Computed values

compound & space group & case & theory & result \\
\hline
TiTe$_{2}$O$_{6}$ & C2 & - & HSE06 & average volume per atom 18.1 Å³/atom \\
Ti$_{4}$Mo$_{3}$PtB$_{8}$ (titanium molybdenum platinum boride) & Pmmm & - & a learned potential, on a structure that the potential relaxed and DFT didn't & mean atomic volume of the structure optimised with a machine-learned potential and not with DFT 10.21 Å³/atom; MLIP formation energy (MLIP-relaxed structure, no DFT relaxation) -0.806 eV/atom; MLIP energy above competing phases (MLIP-relaxed structure, no DFT relaxation) 35 meV atom⁻¹ \\
ZrPH & P4/nmm & - & r²SCAN & modulus of rigidity (G) 50 GPa; tensile modulus 132 GPa \\
Tl2ThF6 & P-62m & - & r²SCAN+rVV10 & average volume per atom 17.1 Å³/atom \\
Al2BiSb & I-42d & - & r²SCAN+rVV10 & modulus of rigidity (G) 29 GPa; tensile modulus 74 GPa \\
Cd4ZnBe3S8 & P1 & (120) surface & r²SCAN+rVV10 & surface energy γ 0.62 J/m^2 \\
WSb$_{2}$O$_{6}$ & P2$_{1}$/c & - & r²SCAN & modulus of rigidity (G) 50 GPa; tensile modulus 121 GPa \\
KC$_{2}$Sb & P2$_{1}$/m & - & r²SCAN & density ρ 3.01 g/cm3; energy relative to competing phases 47 meV atom⁻¹; atomisation energy per atom 4.90 eV/atom; total DOS at the Fermi energy 0.15 per eV per atom \\